{"formula": "Ni8As2P", "sg": "C2/m", "case": "+1.6% biaxial strain in the (001) plane", "xc": "DFT-HSE06", "D(E) averaged from about 0.4 eV below to about 0.4 eV above E_F [states/eV per atom]": 0.308}